Compound, Case, Theory, Remark, Mean Ga Born charge Z* parallel to a [e], Average Born effective charge of Ga along the b axis [e], Mean Ga Born charge Z* parallel to the c axis [e], Mean O Born charge Z* parallel to a [e], Average Born effective charge of O along the b axis [e], Mean O Born charge Z* parallel to the c axis [e]
perovskite SrZrO3 with 2 substitutional Ga_Zr and 1 V_O in 8 formula units, "lowest-energy supercell configuration found, free of stress, orthorhombic Amm2, pseudocubic cell edges a ≤ b ≤ c", PBEsol on r²SCAN+rVV10 geometries, not checked against measurements, 3.87, 3.87, 2.25, -2.70, -2.70, -2.61
rutile TiO2 with 1 Ga for Ti and 1 Sb for Ti in 16 formula units, "lowest arrangement found, stress-free, space group Fmm2, the ideal rutile cell's axes a ≤ b", PBEsol on r²SCAN+rVV10 geometries, not checked against measurements, 3.96, 3.96, 3.97, -2.96, -2.96, -3.57